Simulation summary

corundum-type gallia, Cu interstitial / hybrid DFT (HSE06) / nearest-neighbour Cu–O distance, charge state +3: 1.95 Å / nearest-neighbour Cu–O distance, charge state +2: 1.96 Å / nearest-neighbour Cu–O distance, charge state +1: 2.06 Å
ordered Hf₀.₅Zr₀.₅O₂ [No. 4], Cu interstitial, ordered alloy / DFT (r2SCAN) (remark: this charge state isn't settled) / nearest-neighbour Cu–O distance, charge state -2: 2.03 Å / nearest-neighbour Cu–O distance, charge state -3: 2.01 Å